Calculated properties

1. Mg$_2$HgCdZn$_2$As$_4$ in I4$_1$cd, (103) surface: r2SCAN specific surface energy 0.58 J/m2
2. CdSe in Fm-3m: r2SCANh formation enthalpy -0.69 eV per atom [experimental value: CdSe (α, P63mc): formation enthalpy -143.8 kJ/mol, or -0.7452 eV/atom (298.15 K, second law evaluation, transpiration vapour pressure)]
3. V$_3$N in P6$_3$22: r2SCAN theoretical energy gap 0.00 eV [experimental value: V3N (phase not stated): band gap 0 eV (metallic, no gap)]
4. TlBr$_3$ in Cccm: r2SCAN shear modulus of elasticity 5 GPa, elastic modulus (E) 12 GPa
5. RbBa$_4$Zr$_4$N$_8$F in P4/nmm: r2SCAN net magnetic moment μ 0.00 Bohr magnetons per atom
6. La$_2$CeGd$_2$Cu$_2$TiO$_{12}$ in P2$_1$/c: a learned potential, harmonic, on a structure that the potential relaxed and DFT didn't lowest Γ-point optical phonon frequency from a machine-learned potential (negative if imaginary) -24 cm-1, MLIP highest zone-center phonon frequency without the non-analytical correction 784 cm-1, lowest phonon frequency at cell-doubling wavevectors from a machine-learning potential (negative if imaginary) -23 cm-1, most negative phonon frequency (MLIP, 0 if no imaginary modes) -24 cm-1, maximum phonon frequency (machine-learning potential) 796 cm-1
7. AgPb2Ni2V3O12 in I41/acd, temperature: 300: r2SCAN+U relative weight of four-phonon processes in the scattering of heat-conducting phonons at 300 K (r2SCAN+U Boltzmann transport) 16.2 %, thermal-conductivity-weighted median phonon mean free path Λ$_{50}$ at 300 K (Boltzmann transport, r2SCAN with Hubbard U) 7.9 nm
8. CdRe2O8 in P-3m1: r2SCAN+rVV10 mean atomic volume 14.9 Å^3/atom
9. AgTe$_2$ in Pa$\bar{3}$: r2SCAN+rVV10 formation enthalpy -0.03 eV per atom
10. Mg$_2$AlTi$_9$N$_{12}$ in P$\bar{3}$m1: r2SCAN, from the optical spectrum free-carrier plasma energy 5.18 eV
11. MgSb$_2$S$_4$ in Pnma, (001) surface: r2SCAN+rVV10 specific surface energy 0.39 J/m2
12. RuRhAl$_2$ in Fm$\bar{3}$m, (111) surface: PBEsol vacuum work function 4.82 eV